Computed values

ωB97X-D3(BJ) predicts that the product complex of the gas-phase protolysis MgCp2 + HI → MgCpI + CpH (singlet) has a Mg-C distance (bond that the reaction breaks) of 2.64 Å, a Mg-C Mayer bond order (bond that the reaction breaks) of 0.27, a H-I distance (bond that the reaction breaks) of 3.13 Å, a H-I Mayer bond order (bond that the reaction breaks) of 0.00, a Mg-I distance (bond that the reaction forms) of 2.57 Å and a Mg-I Mayer bond order (bond that the reaction forms) of 0.90.